Computed values

DFT (r2SCAN) run on SnGa2Zr5 (space group No. 140) finished: net spin moment = 0.5 μB per atom
r²SCAN+rVV10 run on K3Ce2ThS6 (space group C2/m) finished: net spin moment = 0.0 μB per atom
DFT (r2SCAN) run on Np3PaLi4S8 (space group No. 166) finished: net spin moment = 0.9 μB per atom
DFT (r2SCAN) run on La2CuTiO6 (space group P21/c) finished: net spin moment = 0.0 μB per atom